Computed values

1. Ag2MgGeSe4 (I-42m), in the unit cell of MgAg2SnSe4: HSE06 theoretical smallest direct gap 1.099 eV
2. ZnPt2In (Pmm2), +1% biaxial strain in the (010) plane, other dimensions held: PBEsol density of states within about 0.2 eV of the Fermi level 0.275 states/eV per atom, mean Fermi velocity 10.31 10⁵ m/s, energy relative to the unstrained cell 3.751 meV/atom, mean in-plane stress, positive in tension 3.628 GPa
3. Ru2Ta2CN3 (Pmm2): vdW-DF-cx (remark: doubtful: it includes the strain energy of another functional's geometry) formation energy -0.39 eV per atom
4. ordered AgIn0.5Al0.5Se0.5S1.5 (P1): r2SCAN lowest optical phonon at the zone centre (negative if imaginary) 27.19 cm⁻¹, mean electronic relative permittivity 6.077, long-wavelength refractive index (mean over directions) 2.465
5. Al2Hf3B4 (R32), uniaxially strained by +1.6% along [1-100], zero transverse strain: PET-OMAD-S (machine-learned potential) (remark: without LO-TO splitting) highest zone-center phonon 718 cm⁻¹
6. Ga6CdZn2W3 (Fmmm): r2SCAN volume 15.1 Å³ per atom
7. ε-InSe (P-6m2), +2.4% (0001) biaxial strain: r2SCAN+D3(BJ) volume 30.4 Å³ per atom
8. Ga2MgGeN4 (I-42m), [001] axis strained uniaxially by -1%: PBEsol lowest optical phonon at the zone centre (negative if imaginary) 202.1 cm⁻¹
9. ordered SrZnGe0.5Sn0.5 (P-6m2): WC density of states within about 0.2 eV of the Fermi level 0.284 states/eV per atom
10. Cu2ZnCl4 (P-42m): PBEsol formation energy -0.75 eV per atom
11. delafossite AlAgO2 (R-3m), uniaxially strained by -2.25% along [1-100], zero transverse strain: PBEsol energy relative to the unstrained cell 5.883 meV/atom, uniaxial stress, positive in tension -7.334 GPa
12. Bi4AuAg3Sr4 (Cm): r2SCAN density 7.852 g/cm³, mean distance to the nearest neighbour 3.044 Å, lattice constant a 19.39 Å, lattice constant b 4.891 Å, lattice constant c 8.458 Å, β of the conventional cell 115.9 °
13. Ni2YGeAs (I4mm), in the unit cell of YNi2GeP: vdW-DF3-opt1 density of states within about 0.2 eV of the Fermi level 0.428 states/eV per atom
14. Ti2Nb2CN (Pm): WC theoretical band gap 0.00 eV
15. SnZrS2Te2 (P3m1), [11-20] axis strained uniaxially by +0.75%: r2SCAN+D3(BJ) lowest optical phonon at the zone centre (negative if imaginary) 21.59 cm⁻¹
16. KLi2Sb (R-3m): PBEsol elastic constant C13 1.97 GPa, elastic constant C33 21.41 GPa, elastic constant C44 6.84 GPa, Poisson's ratio (Hill average) 0.181, longitudinal speed of sound in a polycrystal 3.679 km/s, transverse speed of sound in a polycrystal 2.297 km/s